DFT results

[scalar-relativistic r²SCAN] La + Hf system (two neutral atoms in free space), lowest electronic state found, classical scattering by the repulsive part of the potential, by centre-of-mass energy (remark: not checked against measurements): σ_MT(E = 100 eV) = 5.60 Å², σ_MT(E = 300 eV) = 3.66 Å², σ_MT(E = 1000 eV) = 2.12 Å², σ_MT(E = 3000 eV) = 1.20 Å²
[scalar-relativistic PBE0] He + Mo system (two neutral atoms in free space), lowest electronic state found, classical scattering by the repulsive part of the potential, by centre-of-mass energy (remark: not checked against measurements): σ_MT(E = 100 eV) = 1.61 Å², σ_MT(E = 300 eV) = 0.811 Å², σ_MT(E = 1000 eV) = 0.325 Å², σ_MT(E = 3000 eV) = 0.113 Å²
[scalar-relativistic LDA] Ge + Tl system (two neutral atoms in free space), lowest electronic state found, classical scattering by the repulsive part of the potential, by centre-of-mass energy (remark: not checked against measurements): σ_MT(E = 100 eV) = 4.82 Å², σ_MT(E = 300 eV) = 3.17 Å², σ_MT(E = 1000 eV) = 1.81 Å², σ_MT(E = 3000 eV) = 0.996 Å²
[scalar-relativistic PBE0] Ne + V system (two neutral atoms in free space), lowest electronic state found, classical scattering by the repulsive part of the potential, by centre-of-mass energy (remark: not checked against measurements): σ_MT(E = 100 eV) = 2.56 Å², σ_MT(E = 300 eV) = 1.36 Å², σ_MT(E = 1000 eV) = 0.654 Å², σ_MT(E = 3000 eV) = 0.283 Å²
[scalar-relativistic LDA] Nb + Ru system (two neutral atoms in free space), lowest electronic state found, classical scattering by the repulsive part of the potential, by centre-of-mass energy (remark: not checked against measurements): σ_MT(E = 100 eV) = 4.29 Å², σ_MT(E = 300 eV) = 2.94 Å², σ_MT(E = 1000 eV) = 1.74 Å², σ_MT(E = 3000 eV) = 0.926 Å²
[scalar-relativistic MP2] S + Ni system (two neutral atoms in free space), lowest electronic state found, classical scattering by the repulsive part of the potential, by centre-of-mass energy (remark: not checked against measurements; less sure, as one determinant describes the pair poorly): σ_MT(E = 300 eV) = 1.75 Å², σ_MT(E = 1000 eV) = 0.922 Å², σ_MT(E = 3000 eV) = 0.434 Å²
[scalar-relativistic PBE0] Ca + Tl system (two neutral atoms in free space), lowest electronic state found, classical scattering by the repulsive part of the potential, by centre-of-mass energy (remark: not checked against measurements): σ_MT(E = 100 eV) = 4.88 Å², σ_MT(E = 300 eV) = 2.94 Å², σ_MT(E = 1000 eV) = 1.59 Å², σ_MT(E = 3000 eV) = 0.831 Å²
[scalar-relativistic MP2] an isolated pair of neutral Ge and Nb atoms, lowest electronic state found, classical scattering by the repulsive part of the potential, by centre-of-mass energy (remark: not checked against measurements): σ_MT(E = 100 eV) = 4.34 Å², σ_MT(E = 300 eV) = 2.69 Å², σ_MT(E = 1000 eV) = 1.45 Å², σ_MT(E = 3000 eV) = 0.783 Å²
[scalar-relativistic LDA] an isolated pair of neutral H and Ag atoms, lowest electronic state found, classical scattering by the repulsive part of the potential, by centre-of-mass energy (remark: not checked against measurements): σ_MT(E = 100 eV) = 1.02 Å², σ_MT(E = 300 eV) = 0.512 Å², σ_MT(E = 1000 eV) = 0.188 Å², σ_MT(E = 3000 eV) = 0.0600 Å²
[scalar-relativistic MP2] an isolated pair of neutral Tc and Pt atoms, lowest electronic state found, classical scattering by the repulsive part of the potential, by centre-of-mass energy (remark: not checked against measurements; less sure, as one determinant describes the pair poorly; far from CCSD(T), as second order isn't enough): σ_MT(E = 100 eV) = 4.94 Å²
[scalar-relativistic PBE0] F + Se system (two neutral atoms in free space), lowest electronic state found, classical scattering by the repulsive part of the potential, by centre-of-mass energy (remark: not checked against measurements): σ_MT(E = 100 eV) = 2.58 Å², σ_MT(E = 300 eV) = 1.58 Å², σ_MT(E = 1000 eV) = 0.753 Å², σ_MT(E = 3000 eV) = 0.339 Å²
[scalar-relativistic LDA] Se + Zr system (two neutral atoms in free space), lowest electronic state found, classical scattering by the repulsive part of the potential, by centre-of-mass energy (remark: not checked against measurements): σ_MT(E = 100 eV) = 4.59 Å², σ_MT(E = 300 eV) = 2.83 Å², σ_MT(E = 1000 eV) = 1.50 Å², σ_MT(E = 3000 eV) = 0.800 Å²
[scalar-relativistic ωB97M-V] H + As system (two neutral atoms in free space), lowest electronic state found, classical scattering by the repulsive part of the potential, by centre-of-mass energy (remark: not checked against measurements): σ_MT(E = 100 eV) = 0.884 Å², σ_MT(E = 300 eV) = 0.382 Å², σ_MT(E = 1000 eV) = 0.135 Å², σ_MT(E = 3000 eV) = 0.0427 Å²
[scalar-relativistic CCSD(T)] Mg + W system (two neutral atoms in free space), lowest electronic state found, classical scattering by the repulsive part of the potential, by centre-of-mass energy (remark: not checked against measurements; less sure, as one determinant describes the pair poorly): σ_MT(E = 300 eV) = 2.25 Å², σ_MT(E = 1000 eV) = 1.15 Å², σ_MT(E = 3000 eV) = 0.578 Å²
[scalar-relativistic r²SCAN] Cu + Tc system (two neutral atoms in free space), lowest electronic state found, classical scattering by the repulsive part of the potential, by centre-of-mass energy (remark: not checked against measurements): σ_MT(E = 100 eV) = 3.89 Å², σ_MT(E = 300 eV) = 2.46 Å², σ_MT(E = 1000 eV) = 1.39 Å², σ_MT(E = 3000 eV) = 0.757 Å²
[scalar-relativistic ωB97M-V] Be + Ni system (two neutral atoms in free space), lowest electronic state found, classical scattering by the repulsive part of the potential, by centre-of-mass energy (remark: not checked against measurements): σ_MT(E = 100 eV) = 1.62 Å², σ_MT(E = 300 eV) = 0.889 Å², σ_MT(E = 1000 eV) = 0.375 Å², σ_MT(E = 3000 eV) = 0.150 Å²